PET-OMat-S (machine-learned potential) predicts that the (11-20) surface of InAlPSb (space group P3m1) (4.3 Å film) has a surface energy of 0.27 J/m2.